## clean (110) surface of GaSb, recoil ejection of Sb from the surface, outermost Sb atom with 3 Sb-Ga bonds to the surface, 7.927 eV recoil along the outward surface normal, 1.58 nm² cell, 0 K, single trajectory
r2SCAN molecular dynamics results
E⊥(Sb) at t = 15.53 fs: 7.23 eV
E⊥(Sb) at t = 32.18 fs: 5.76 eV
E⊥(Sb) at t = 47.83 fs: 4.38 eV
E⊥(Sb) at t = 69.57 fs: 3.07 eV
E⊥(Sb) at t = 95.33 fs: 2.01 eV
E⊥(Sb) at t = 125.38 fs: 1.42 eV